Computed values

| Crystal | Symmetry | Method | Remark | E_mix (ref. ZrGe2 and TaGe2, both P6222) [meV atom⁻¹] |
|---|---|---|---|---|
| Zr2TaGe6 | C222 | WC | doubtful: it includes the strain energy of another functional's geometry | -11.58 |